SiCl4 adsorbed on bare Ti(0001) (coverage 0.84 per nm², intact) was studied in r2SCAN+rVV10 (remark: the slab's magnetism is unchecked; the slab's magnetism is probably much exaggerated; at best metastable, as a reacted form is lower in r2SCAN+rVV10), where its work function change upon adsorption equals -0.57 eV and its size of the Hirshfeld-partitioned spin moment on the adsorbed species equals 0.46 Bohr magnetons.

Within rev-vdW-DF2, Al(N(CH3)2)(acac) adsorbed on Al/Sc-terminated Al3Sc(111) (acac: acetylacetonate) is found to have an adsorbate-induced work function change, one adsorbate per 2.03 nm² of -0.57 eV and a highest unscaled harmonic adsorbate frequency ω_max of 3074 cm-1.

C2H2 on unpassivated CoSi2(111), Si-Co-Si trilayer-terminated (molecularly adsorbed at 0.91 per nm²) was studied in r2SCAN+rVV10, where its work function change upon adsorption equals -0.36 eV.

Si2H6 on unpassivated NiSi(010) in Pnma notation (short axis = b) (molecularly adsorbed at 0.89 per nm²) was studied in r2SCAN+rVV10 (remark: the thin slab distorts; the surface is metastable, as it has a lower form; at best metastable, as a reacted form is lower in r2SCAN+rVV10), where its work function change upon adsorption equals -0.17 eV.

Within r2SCAN+rVV10, atomic H adsorbed on bare Al(111) (coverage 0.91 per nm²) is found to have a work function change upon adsorption of -0.03 eV and a size of the Hirshfeld-partitioned spin moment on the adsorbed species of 0.00 Bohr magnetons.

Within rev-vdW-DF2, CHCCC adsorbed on Al-terminated Al3Ta(110) is found to have an adsorbate-induced work function change, one adsorbate per 1.4 nm² of 0.11 eV and a highest unscaled harmonic adsorbate frequency ω_max of 3019 cm-1.

CH3CC* on Al/Ni-terminated NiAl(110) precovered with 12.8 Al*/nm² (simulation cell of 0.94 nm² in the surface plane) was studied in rev-vdW-DF2, where its adsorption-induced work function change equals -0.32 eV and its highest unscaled harmonic adsorbate frequency ω_max equals 2992 cm-1.